orthorhombic Pb8Mg2TeS5Se4 [Amm2]; HSE06; mean nearest-neighbor distance dNN(Te) 2.824 angstrom
monoclinic TaSn3Te6Se2 [Pm]; r²SCAN+rVV10; mean nearest-neighbor distance dNN(Te) 2.876 angstrom
triclinic La4Te2SeS5 [P1]; r2SCAN; mean nearest-neighbor distance dNN(Te) 2.836 angstrom
Pd4Se2Te3S3 [P1]; rVV10; mean nearest-neighbor distance dNN(Te) 2.590 angstrom
monoclinic CsTl2NbTe3Se [Cm]; HSE06; mean nearest-neighbor distance dNN(Te) 2.615 angstrom; mean nearest-neighbor distance dNN(Se) 2.364 angstrom
Sb2AsTe2 [C2/m]; r²SCAN+D3(BJ); mean nearest-neighbor distance dNN(Te) 2.812 angstrom